the reaction Ir(EtCp)(chd)* → Ir(chd)* + (EtCp)* on Ir(111) precovered with 5.6 CO per nm², 1.61 nm² cell, chd: 1,3-cyclohexadiene | rev-vdW-DF2 (remark: DFT didn't follow the whole path; the saddle is mainly another motion than the bond's breaking) | stretched Ir-C bond length in the TS geometry (bond breaking) 2.24 Å | modulus of the imaginary harmonic frequency of the transition structure on a rigid slab 34 cm⁻¹ | transition-state net Bader charge of the adsorbate 0.40 e | ΔZPE‡ (forward) -0.06 eV